Simulation summary

Mg2SbSe (space group R-3m)
functional: DFT (r2SCAN)
occupation n_5s per Sb atom: 1.9
normalized first moment of the occupied Sb 5s projected density of states about EF: -9.25 eV
occupation n_5p per Sb atom: 4.3
normalized first moment of the occupied Sb 5p projected density of states about EF: -2.40 eV
occupation n_4p per Se atom: 5.4
normalized first moment of the occupied Se 4p projected density of states about EF: -3.89 eV

TaPd6Al (space group P4/mmm)
functional: DFT (r2SCAN)
elastic shear modulus: 92.8 GPa
E-modulus: 241 GPa
lateral contraction ratio ν: 0.30
density: 11.8 g/cm3
bulk modulus of elasticity: 202 GPa
universal anisotropy factor AU: 0.35

Hf3FeSn (space group P21/m)
functional: DFT (r2SCAN)
average volume per atom: 20 Å³ per atom

PuAm2O6 (space group P-3m1)
functional: r2SCAN+U
g(EF): 0.58 per eV per atom

Zr2VPd (space group P4/mmm)
functional: DFT (r2SCAN)
imaginary part of the dielectric constant due to interband transitions at 0.5 eV: 79
imaginary part of the dielectric constant due to interband transitions at 0.75 eV: 60
imaginary part of the dielectric constant due to interband transitions at 1 eV: 46
imaginary part of the dielectric constant due to interband transitions at 1.25 eV: 33
imaginary part of the dielectric constant due to interband transitions at 1.5 eV: 27
imaginary part of the dielectric constant due to interband transitions at 2 eV: 24

BaCa4Mg (space group P4/mmm)
functional: DFT (r2SCAN)
average volume per atom: 43 Å³ per atom

La2UN4 (space group Pbam)
functional: hybrid DFT (HSE06)
calculated electronic band gap: 2.2 eV

La2PtCu3 (space group Pmm2)
functional: DFT (r2SCAN)
imaginary part of the dielectric constant due to interband transitions at 0.5 eV: 57
imaginary part of the dielectric constant due to interband transitions at 0.75 eV: 47
imaginary part of the dielectric constant due to interband transitions at 1 eV: 37
imaginary part of the dielectric constant due to interband transitions at 1.25 eV: 32
imaginary part of the dielectric constant due to interband transitions at 1.5 eV: 19
imaginary part of the dielectric constant due to interband transitions at 2 eV: 8.6

Ba2CaLaSe4 (space group P2/m)
functional: r2SCAN+rVV10
average net Bader charge per Ba atom: 1.33 e
average net Bader charge per Ca atom: 1.49 e
average net Bader charge per La atom: 1.73 e
average net Bader charge per Se atom: -1.47 e

Sm2(Se2O5)2(SeO3) (space group P21/c)
functional: r2SCAN+rVV10
in-plane electron effective mass: 5.8 mₑ
density of states effective mass for electrons: 5.9 mₑ
NC (300 K): 3.6e+20 per cm³
energy separation to the next conduction band: 0.00 eV
effective mass of a hole (m*h): 6.5 mₑ
hole mass mh along the layers: 7.0 mₑ

PaOBr (space group R-3m)
functional: r2SCAN+rVV10
CBM effective mass: 3.60 mₑ

Au2Zn2Sn (space group P4/mbm)
functional: DFT (r2SCAN)
N_5d(EF) of Au in states/(eV·Au atom): 0.079
N_3d(EF) of Zn in states/(eV·Zn atom): 0.007
N_5s(EF) of Sn in states/(eV·Sn atom): 0.068
N_5p(EF) of Sn in states/(eV·Sn atom): 0.51

YPt2GaAl (space group I-4m2)
functional: DFT (r2SCAN)
distance between the nearest platinum and aluminum atoms: 2.53 Å
distance between the nearest platinum and gallium atoms: 2.53 Å
distance between the nearest yttrium and platinum atoms: 3.13 Å

ThPo2Cl2 (space group C2/m)
functional: r2SCAN+rVV10
formation energy from the elements: -1.6 eV per atom

NaV3O7 (space group C2)
functional: r2SCAN+U
density of states effective mass for electrons: 2.5 mₑ
NC (300 K): 9.6e+19 per cm³
energy offset of the next same-spin conduction band: 0.49 eV
energy separation to the opposite-spin conduction band minimum: 0.53 eV
effective mass of a hole (m*h): 2.9 mₑ
effective hole mass for density of states calculations: 3.7 mₑ

ZrPdZn2 (space group Pmmn)
functional: DFT (r2SCAN)
average volume per atom: 16 Å³ per atom